transition-state theory on r2SCAN+rVV10 run on bare Ru(0001), reaction Hf(NO3)4 → HfN4O12* (with its ring open) at a full inhibitor layer of bis(dimethylamino)dimethylsilane (bound by SiMe2(NMe2)2 → SiC6H17N2* + ½ H2; 1.9 per nm²), 1.57 nm² cell, gas at 10 Pa (remark: not checked against measurements; the inhibitors move aside, over an unknown barrier; with estimated vibrations) finished: activation energy for reaction out of the adsorbed state from the Arrhenius equation at 250 °C = 0.31 eV, log10 of the pre-exponential factor for the reaction from the adsorbed state in s⁻¹ at 250 °C = 13.1, log10(k/s⁻¹) from the adsorbed state at 250 °C = 10.1, log10(k_rev/s⁻¹) at 250 °C = -1.3, log10 γ (γ = reaction probability per collision) at 250 °C = 0.0
transition-state theory on rev-vdW-DF2//r2SCAN+rVV10 run on amorphous SiO2 with 4.1 OH per nm², reaction [C2H3O2]* + MoOCl4 → Cl* + [C2H3O2]MoOCl3 at a full inhibitor layer of acetic acid (bound by AcOH + OH* → C2H3O2* + H2O; 3.4 per nm²), 1.45 nm² cell, gas at 10 Pa (remark: not checked against measurements; an unconfirmed saddle; one patch of a glass that a learned potential made; the slab has a lower form; with estimated vibrations) finished: activation energy for reaction out of the adsorbed state from the Arrhenius equation at 400 °C = 1.77 eV, log10(k/s⁻¹) from the adsorbed state at 400 °C = -0.1, log10(k_rev/s⁻¹) at 400 °C = 4.7, log10 γ (γ = reaction probability per collision) at 400 °C = -11.4
transition-state theory on rev-vdW-DF2//r2SCAN+rVV10 run on clean (110) facet of W, reaction HfCp(NMe2)3 → C11H22HfN3* + H* (by C-H scission; HfCp(NMe2)3 = (cyclopentadienyl)tris(dimethylamido)hafnium) at a full inhibitor layer of butanal (bound by butanal → C4H7O* + ½ H2; 4.0 per nm²), 1.48 nm² cell, gas at 10 Pa (remark: not checked against measurements; with estimated vibrations) finished: activation energy for reaction out of the adsorbed state from the Arrhenius equation at 250 °C = 1.90 eV, log10(k/s⁻¹) from the adsorbed state at 250 °C = -10.1, log10 γ (γ = reaction probability per collision) at 250 °C = -25.0
transition-state theory on r2SCAN+rVV10 run on a-HfO2 with a surface OH coverage of 6.7 per nm², reaction HfCl4 → HfCl3* + Cl* at a full inhibitor layer of trimethoxy(propyl)silane (bound by Si(nPr)(OMe)3 + H* → SiC5H13O2* + CH4O; 2.5 per nm²), 1.19 nm² cell, gas at 10 Pa (remark: not checked against measurements; from a constrained structure, not a true saddle; one patch of a glass that a learned potential made; the top may be a constrained point on the way into the layer; with estimated vibrations) finished: activation energy for reaction out of the adsorbed state from the Arrhenius equation at 250 °C = 0.69 eV, log10 of the pre-exponential factor for the reaction from the adsorbed state in s⁻¹ at 250 °C = 13.5, log10(k/s⁻¹) from the adsorbed state at 250 °C = 6.8, log10 of the forward turnover frequency in s⁻¹ at 250 °C, neglecting the reverse reaction = 3.1
transition-state theory on optB88-vdW//r2SCAN+rVV10 run on disordered RuO2 layer on Ru(0001), with 3.8 OH per nm² (a model of ruthenium's native oxide), reaction O-H* + WF6 → O-WF5* + HF, 1.57 nm² cell, gas at 10 Pa (remark: r2SCAN+rVV10 missed its lab check on sticking probabilities; a lower path may exist; includes a rearrangement of the surface; its electronic state is in doubt; one patch of a glass that a learned potential made; with estimated vibrations) finished: activation energy for reaction out of the adsorbed state from the Arrhenius equation at 250 °C = 0.81 eV, log10(k/s⁻¹) from the adsorbed state at 250 °C = 5.5
transition-state theory on r2SCAN+rVV10 run on amorphous Si3N4 with 4.3 NH2 and 4.3 NH per nm², carrying the product of Mo(cht)(CO)3 → Mo(cht)(CO)2* + CO, reaction Mo(cht)(CO)2* + H2 → Mo(cht)(CO)2(H2) (which leaves the surface), 1.16 nm² cell, gas at 10 Pa (remark: not checked against measurements; a lower path may exist; its edge-sharing tetrahedra may be unusually reactive; one patch of a glass that a learned potential made; the slab has a lower form) finished: activation energy for reaction out of the adsorbed state from the Arrhenius equation at 250 °C = 1.01 eV, log10 of the pre-exponential factor for the reaction from the adsorbed state in s⁻¹ at 250 °C = 12.0, log10(k/s⁻¹) from the adsorbed state at 250 °C = 2.3, log10(k_rev/s⁻¹) at 250 °C = 9.1, log10 γ (γ = reaction probability per collision) at 250 °C = -10.9
transition-state theory on optB88-vdW//r2SCAN+rVV10 run on TiN(111), with a full layer of F in the places of the next N, reaction F* + H2 → H* + HF, 0.93 nm² cell, gas at 10 Pa (remark: r2SCAN+rVV10 missed its lab check on barriers) finished: activation energy for reaction out of the adsorbed state from the Arrhenius equation at 250 °C = 1.92 eV, log10(k/s⁻¹) from the adsorbed state at 250 °C = -9.6, log10(k_rev/s⁻¹) at 250 °C = 12.8, log10 γ (γ = reaction probability per collision) at 250 °C = -21.2
transition-state theory on rev-vdW-DF2//r2SCAN+rVV10 run on clean (110) facet of Mo, reaction Mo(MeCp)(CO)2(NO) → O* + C8H7MoNO2* (Mo(MeCp)(CO)2(NO) = dicarbonyl(methylcyclopentadienyl)(nitrosyl)molybdenum) at a full inhibitor layer of (dimethylamino)trimethylsilane (bound by SiMe3(NMe2) → SiC5H14N* + ½ H2; 2.0 per nm²), 1.54 nm² cell, gas at 10 Pa (remark: not checked against measurements; from a constrained structure, not a true saddle; the inhibitors move aside, over an unknown barrier; the rate leaves out the wait in a deeper state, so may be far too fast; the top may be a constrained point on the way into the layer; with estimated vibrations) finished: activation energy for reaction out of the adsorbed state from the Arrhenius equation at 250 °C = 0.39 eV, log10(k/s⁻¹) from the adsorbed state at 250 °C = 8.3, log10(k_rev/s⁻¹) at 250 °C = -46.5, log10 γ (γ = reaction probability per collision) at 250 °C = -6.6
transition-state theory on rev-vdW-DF2//r2SCAN+rVV10 run on bare Pt(111), reaction MoO2Cl2 → MoO2Cl* + Cl* at a full inhibitor layer of 3-hexyne (bound by hexyne → C6H9* + ½ H2; 3.0 per nm²), less one molecule per cell,, 1.67 nm² cell, gas at 10 Pa (remark: not checked against measurements; from a constrained structure, not a true saddle; with estimated vibrations) finished: activation energy for reaction out of the adsorbed state from the Arrhenius equation at 400 °C = 0.25 eV, log10(k/s⁻¹) from the adsorbed state at 400 °C = 11.4, log10(k_rev/s⁻¹) at 400 °C = 11.2, log10 of the forward turnover frequency in s⁻¹ at 400 °C, neglecting the reverse reaction = 4.2
transition-state theory on r2SCAN+rVV10 run on a-Al2O3 with a surface OH coverage of 7.2 per nm², reaction O-H* + MoCl5 → O-MoCl4* + HCl at a full inhibitor layer of CF3COOH (bound by CF3COOH + OH* → C2O2F3* + H2O; 3.6 per nm²), 1.11 nm² cell, gas at 10 Pa (remark: not checked against measurements; one patch of a glass that a learned potential made; the slab has a lower form; with estimated vibrations) finished: activation energy for reaction out of the adsorbed state from the Arrhenius equation at 400 °C = 2.07 eV, log10 of the pre-exponential factor for the reaction from the adsorbed state in s⁻¹ at 400 °C = 13.2, log10(k/s⁻¹) from the adsorbed state at 400 °C = -2.3, log10(k_rev/s⁻¹) at 400 °C = 5.3, log10 γ (γ = reaction probability per collision) at 400 °C = -15.9
transition-state theory on rev-vdW-DF2//r2SCAN+rVV10 run on bare Cu(111), reaction SiH(NMe2)3 → Si(NMe2)3* + H* (SiH(NMe2)3 = tris(dimethylamino)silane), 0.88 nm² cell, gas at 10 Pa (remark: this method missed its lab check on sticking probabilities) finished: activation energy for reaction out of the adsorbed state from the Arrhenius equation at 250 °C = 0.15 eV, log10(k/s⁻¹) from the adsorbed state at 250 °C = 11.3, log10(k_rev/s⁻¹) at 250 °C = 9.1, log10 γ (γ = reaction probability per collision) at 250 °C = -1.2
transition-state theory on optB88-vdW//r2SCAN+rVV10 run on Cu2O(100) with a bridging OH density of 5.6 nm⁻², as a model of the native oxide on Cu, reaction MoO2Br2 → MoO2Br* + Br* (with one of the surface's OH pulled off it and onto the Mo), 1.43 nm² cell, gas at 10 Pa (remark: r2SCAN+rVV10 missed its lab check on sticking probabilities; an electron probably moves on adsorption; its electronic state is in doubt) finished: activation energy for reaction out of the adsorbed state from the Arrhenius equation at 250 °C = 0.33 eV, log10(k/s⁻¹) from the adsorbed state at 250 °C = 9.7, log10 of the forward turnover frequency in s⁻¹ at 250 °C, neglecting the reverse reaction = 4.1
transition-state theory on r2SCAN+rVV10 run on H-terminated Si(110) (one H per top-layer Si atom), reaction PH3 → PH2* + H* (opening one of the surface's Si-Si bonds), 1.25 nm² cell, gas at 10 Pa (remark: this method missed its lab check on sticking probabilities) finished: activation energy for reaction out of the adsorbed state from the Arrhenius equation at 250 °C = 1.84 eV, log10 of the pre-exponential factor for the reaction from the adsorbed state in s⁻¹ at 250 °C = 10.9, log10(k/s⁻¹) from the adsorbed state at 250 °C = -6.8, log10(k_rev/s⁻¹) at 250 °C = -1.3, log10 of the forward turnover frequency in s⁻¹ at 250 °C, neglecting the reverse reaction = -15.3
transition-state theory on rev-vdW-DF2//r2SCAN+rVV10 run on O-Ru(PhEt)(Et-chd·H)* on a-TiO2 (4.1 OH per nm²), formed by reaction of Ru(PhEt)(Et-chd) with O-H*, reaction Ru(PhEt)(Et-chd·H)* + H2 → Ru(Et-chd·H)(H2)* + PhEt (with the co-reactant's H-H bond parted), 1.46 nm² cell, gas at 10 Pa (remark: not checked against measurements; a lower path may exist; from a constrained structure, not a true saddle; one patch of a glass that a learned potential made; the precursor's own reaction is doubtful; with estimated vibrations) finished: activation energy for reaction out of the adsorbed state from the Arrhenius equation at 250 °C = 0.60 eV, log10(k/s⁻¹) from the adsorbed state at 250 °C = 5.8, log10 γ (γ = reaction probability per collision) at 250 °C = -6.8